| Compound | Space group | Method | Formation energy [eV/atom] |
|---|---|---|---|
| Rb<sub>2</sub>LaLuTe<sub>4</sub> | P2/m | MS1 | -1.48 |
| LaGeNbO<sub>6</sub> | P-31c | r2SCAN | -2.83 |
| AgAuAl<sub>2</sub>O<sub>4</sub> | C2 | MACE-MPA-0+D3(BJ) (machine-learned potential) | -1.77 |
| lead(IV) sulfide (PbS<sub>2</sub>) | Fm-3m | PBEsol | 0.25 |